First-principles data

| formula | symmetry | case | method | result | experimental value |
|---|---|---|---|---|---|
| rhombohedral CdFe4NiO8 | R3m, #160 | - | r2SCAN meta-GGA | magnetic moment 0.86 Bohr magnetons per atom | - |
| hexagonal CdS (cadmium monosulfide) | P63mc, #186 | same cell size and shape as CdSe | DFT (PBEsol) | polycrystalline shear modulus in the Voigt-Reuss-Hill approximation 19.48 GPa; Hill-averaged Young's modulus 48.79 GPa; single-crystal elastic constant C11 60.28 GPa; single-crystal elastic constant C12 21.47 GPa; single-crystal elastic constant C13 16.32 GPa | unstrained CdS (P63mc): C13 47.9 GPa; unstrained CdS (greenockite, P63mc): C11 83.1 GPa (single crystal, 298 K, constant electric field); unstrained CdS (hexagonal, P63mc): shear modulus 15 GPa (293 K, polycrystal average from single-crystal data), Young's modulus 42 GPa (polycrystal, 293 K), C12 52.12 GPa (single crystal) |
| L12 Cu3Pd | Pm-3m, #221 | initial space group P4/mmm, form 2 | PET-MAD-S 1.6 (machine-learned potential) | relative energy E_rel vs. the P4/mmm (form 1) polymorph -2.08 meV atom⁻¹ | - |
| monoclinic Al4LuNa | Pm, #6 | - | PW91 | mean density of states in a window of roughly ±0.2 eV centred on EF 0.445 states/eV per atom | - |